Calculated properties

Q: What does SOGGA give for RhAu₈ (I4/mmm, tetragonal)?
A: The ΔE_f is 0.1 eV per atom.

Q: What does GGA-PBEsol give for ordered Zr₁.₅Ti₀.₅Ta₃Si₄ (P1, triclinic)?
A: The length of lattice vector a is 6.629 Å, the b-axis lattice constant is 6.794 Å, the cell parameter along the c axis is 6.794 Å, the mass density is 9.385 g/cm³ and the nearest-neighbor distance averaged over all atoms is 2.540 Å.

Q: What does HSE06 hybrid DFT give for Li₃AsSSe₃ (Cm, monoclinic)?
A: The computed smallest valence-to-conduction band gap at the same k-point is 2.529 eV.

Q: What does GGA-PBEsol give for YGeTaO6 (P-31c) (on the lattice of YTiTaO6)?
A: The VRH shear modulus G is 73.44 GPa, the polycrystalline Young's modulus (Hill) is 189.8 GPa, the elastic stiffness constant C11 is 299.3 GPa, the elastic stiffness constant C12 is 132.5 GPa and the elastic stiffness constant C13 is 96.96 GPa.